Simulation summary

Q: What does PBEsol (partly with r²SCAN force constants) + T-matrix and Boltzmann transport give for V_O in rhombohedral ZnInGaO4 (IGZO) (R3m, No. 160) (ordered model, O site with 1 Ga and 3 In neighbors, q = +2, without phonon-carrier scattering, isotropic average) (remark: the same calculation in r2SCAN missed its lab check on dopants that give free carriers; the defect's scattering is probably a little low; the real, disordered material conducts heat much less well; a lower structure may have been missed; this charge state may not be the stable one)?
A: The lattice thermal conductivity at 300 K for a defect concentration of 1 × 10¹⁷ cm⁻³ is 23.2 W/mK, the lattice thermal conductivity at 300 K for a defect concentration of 1 × 10¹⁸ cm⁻³ is 23.2 W/mK, the kL (300 K, defect conc. 1e19 cm⁻³) is 22.6 W/mK, the lattice thermal conductivity (LTC) with 1 × 10^20 defects/cm^3 at T = 300 K is 19.5 W/mK and the lattice part of the thermal conductivity at 300 K with 1 × 10²¹ defects per cm³ is 12.2 W/mK.

Q: What does HSE06 (partly with r²SCAN force constants) + T-matrix and Boltzmann transport give for Hf on C's site in 4H-SiC (P63mc) (4H polytype, hexagonal (h) C site, charge +2, Hf relaxed off the site, like an interstitial beside a vacancy, no free-carrier scattering, 1e20 defects/cm³, averaged over directions) (remark: the same calculation in r2SCAN missed its lab check on dopants that give free carriers; the defect's scattering is probably a little low; from a small supercell, whose images affect the defect strongly)?
A: The lattice thermal conductivity at 300 K with defect scattering from force-constant changes only is 188 W/mK.

Q: What does PBEsol (partly with r²SCAN force constants) + T-matrix and Boltzmann transport give for Co_Al in alpha-aluminum(III) oxide (R-3c, No. 167) (defect conc. 1E20/cm3, q = -1, 3 unpaired e⁻, directional avg., excl. free-carrier scattering) (remark: the same calculation in r2SCAN missed its lab check on dopants that give free carriers; the defect's scattering is probably a little low; leaves out scattering by the defect's spin or reorientation)?
A: The lattice thermal conductivity at 300 K with a boundary scattering length of 20 nm is 11.1 W/mK, the lattice thermal conductivity at 300 K with a boundary scattering length of 100 nm is 17.5 W/mK and the lattice thermal conductivity at 300 K with a boundary scattering length of 1000 nm is 25.4 W/mK.

Task: estimate the r²SCAN + T-matrix and Boltzmann transport result for As_i in zinc blende boron monophosphide (q = -1, without phonon-carrier scattering) (remark: this method missed its lab check on dopants that give free carriers; rough, as it's largely extrapolated to long waves).
Answer: lattice part of the thermal conductivity at 300 K with 1 × 10²¹ defects per cm³ 41.8 W/mK

Task: estimate the HSE06 (partly with r²SCAN force constants) + T-matrix and Boltzmann transport result for interstitial W in zinc-blende GaAs (F-43m) (neutral, 1e20 defects/cm³) (remark: the same calculation in r2SCAN missed its lab check; from a small supercell, whose images affect the defect strongly).
Answer: lattice thermal conductivity at 300 K with a boundary scattering length of 20 nm 4.77 W/mK, lattice thermal conductivity at 300 K with a boundary scattering length of 100 nm 8.09 W/mK and lattice thermal conductivity at 300 K with a boundary scattering length of 1000 nm 12.7 W/mK

Task: estimate the r²SCAN + T-matrix and Boltzmann transport result for Mn at a substitutional site in diamond (carbon) (defect charge +1, spin moment 2 μ<sub>B</sub>, phonon-electron scattering not included) (remark: this method missed its lab check on dopants that give free carriers; leaves out scattering by the defect's spin or reorientation; rough, as it's largely extrapolated to long waves).
Answer: lattice part of the thermal conductivity at 300 K with 1 × 10²¹ defects per cm³ 174 W/mK

Q: What does r²SCAN + T-matrix and Boltzmann transport give for Mg_i in 2H-aluminium nitride (charge state +2, free-carrier scattering neglected, directionally averaged) (remark: this method missed its lab check on dopants that give free carriers; the defect's scattering is probably a little low)?
A: The lattice thermal conductivity at 300 K for a defect concentration of 1 × 10¹⁷ cm⁻³ is 344 W/mK, the lattice thermal conductivity at 300 K for a defect concentration of 1 × 10¹⁸ cm⁻³ is 339 W/mK, the kL (300 K, defect conc. 1e19 cm⁻³) is 302 W/mK, the lattice thermal conductivity (LTC) with 1 × 10^20 defects/cm^3 at T = 300 K is 185 W/mK and the lattice part of the thermal conductivity at 300 K with 1 × 10²¹ defects per cm³ is 76.6 W/mK.

Q: What does PBEsol (partly with r²SCAN force constants) + T-matrix and Boltzmann transport give for F_N in wurtzite gallium mononitride (P6_3mc, No. 186) (charge state +2, free-carrier scattering neglected, defect concentration 1 × 10²⁰ cm⁻³, directionally averaged) (remark: the same calculation in r2SCAN missed its lab check on dopants that give free carriers; the defect's scattering is probably a little low)?
A: The lattice thermal conductivity at 300 K with a boundary scattering length of 20 nm is 15.2 W/mK, the lattice thermal conductivity at 300 K with a boundary scattering length of 100 nm is 31.1 W/mK and the lattice thermal conductivity at 300 K with a boundary scattering length of 1000 nm is 59.0 W/mK.